With hybrid DFT (HSE06), we obtain for a gallium vacancy near the interface of HfO$_2$ with the (110) surface of GaAs (7.1 Å into the GaAs from interface 2, the lower (110) face of GaAs against HfO2, at a site bonded to 4 As) (remark: one site in one model; the defect moves or rebonds away from this site; this method missed its lab check) an isotropic hyperfine coupling constant A$_{iso}$ of the 69Ga nucleus with the most spin density, charge state +2 of 1172.1 MHz.

Calculations on interstitial H near the pseudomorphic Al$_{0.5}$Ga$_{0.5}$N/GaN(0001) interface (6.3 Å into the Al0.5Ga0.5N from interface 1, the Ga face, (0001), of GaN against Al0.5Ga0.5N, bonded to 1 Ga + 1 N at charge +1, bonded to 1 Al + 2 Ga at charge -1) with hybrid DFT (HSE06) (remark: one site in one model; the H stays a proton, with its electrons on the stack's own atoms; this method missed its lab check) yield an isotropic hyperfine coupling constant A$_{iso}$ of the 69Ga nucleus with the most spin density, charge state 0 of 2144.6 MHz.